Simulation summary

RPBE on r²SCAN geometries predicts that one impact of a neutral 5 eV F atom on F-passivated 2×1 Si(100) surface with each dimer atom capped by a single F (perpendicular incidence, path 1.31 Å from one Si lying 2.5 Å below the top and 0.63 Å from a second Si lying 3.9 Å below the top, slab temperature 0 K) (remark: not checked against measurements; one trajectory, not a mean) has a post-impact energy change, relaxed slab holding the F plus departed species at rest, referenced to the pristine slab plus free projectile of -1.83 eV.